First-principles data

We ran r2SCAN on O4Zn2Zr in C2/m and found that its phononic thermal conductivity κ_ph parallel to the crystallographic a axis at room temperature from the BTE at the r2SCAN level is 8.30 W/m-K, its κ_lat,b (300 K, BTE, r2SCAN) is 13.58 W/m-K, its r2SCAN BTE lattice thermal conductivity along c at room temperature is 11.91 W/m-K, its phonon mean-free-path at a normalised accumulated thermal conductivity of 0.5 at room temperature (Peierls–Boltzmann equation, r²SCAN) is 55.1 nm, its mean κ_lat at room temperature with no phonon–isotope scattering (r2SCAN phonon BTE) is 11.27 W/m-K and its fractional four-phonon contribution to the inverse lifetime of heat-carrying phonons at room temperature from Boltzmann transport theory at the r2SCAN level is 8.2 %. When Cl6CrCs2Na in Fm-3m is calculated with HSE06, the volume is 28 Å^3/atom. When CdCu2S2SiTe2 in Fmm2 is calculated with r2SCAN, the calculated VBM–CBM gap is 0.7 eV. When AsMgPSn in Cc is calculated with G0W0@r²SCAN (with r²SCAN's spin-orbit coupling added), the calculated G0W0+SOC direct band gap is 1.78 eV and the calculated G0W0+SOC direct–fundamental gap difference is 0.00 eV. We ran r²SCAN+rVV10 on Cd2Hg2Se5Zn in C2 and found that its shear modulus μ is 16 GPa and its Young's modulus (Y) is 44 GPa. When Hf2ZnN in P63/mmc is calculated with Meep, on r²SCAN, the dense-line contrast of the mask is 98.8 % and the mask-induced best-focus difference between two pitches is 6.1 nm. We ran r²SCAN+rVV10 on Ba2SrThTe7 in Imm2 and found that its ΔH_f is -1.5 eV atom⁻¹. When TmP in Fm-3m is calculated with r2SCAN, the incompressibility is 96 GPa.